Simulation summary

At the r2SCAN+rVV10 level, K2FeIO6 [Fm-3m] shows an E_f of -1.28 eV per atom.
At the HSE06 level, Mg2Al2Se5 [P-3m1] shows a theoretical direct gap E_g^dir of 2.14 eV.
According to r²SCAN, Na2LaTiO4 [P2/c] has a mass per unit volume of 4.59 g/cm³ and an energy of cohesion of 5.46 eV per atom.
According to r²SCAN, LiLaSb2 [P4/nmm] has an atomic volume of 26.9 A^3/atom.
According to r²SCAN, YBiF6 [P-6] has a theoretical band gap E_g of 5.90 eV.
At the r²SCAN level, CuReO4 [C2] shows an atomic volume of 23.9 A^3/atom.
According to r²SCAN, GdScTa2B6 [Amm2] has a highest magnetic moment on any atom of 7.03 Bohr magnetons, a spontaneous magnetization of 0.00 T, a magnitude of the spin polarisation P at the Fermi energy of 0.0 % and a magnetic energy difference ΔE = E_other − E_FM (lowest-energy other order) of -6 meV per magnetic atom.
At the r²SCAN level, GdMg2Ag4 [I4/mmm] shows an atomic volume of 19.9 A^3/atom.
According to r2SCAN+D4, H2SeO3 [P-1] has a mass per unit volume of 3.18 g/cm³ and an energy above the convex hull of competing phases of 11 meV/atom. In experiments on H2SeO3 (orthorhombic, P212121), the density is 3.004 g/cm³.
According to HSEsol, Cs2BaSnI6 [P4/mmm] has an E_f of -1.39 eV per atom.
According to r2SCAN+rVV10, Ra3Ba5Pb4 [Pm] has an E_f of -0.71 eV per atom.
At the G0W0@r2SCAN level, oxyapatite (Ca10O(PO4)6) shows a theoretical difference between the direct and fundamental G0W0 band gaps without excitonic effects of 0.00 eV.